Calculated properties

titanium at a coherent Σ3 (111)[11̄0] twin boundary in face-centered cubic copper, dopant on Cu site, 3.01 dopant atoms/nm² by r2SCAN (remark: the solute's site lies off the boundary plane) → shortest Ti-Cu distance 2.53 Å, Bader charge of the Ti solute 1.37 e, expansion normal to the boundary, relative to the clean one 0.09 Å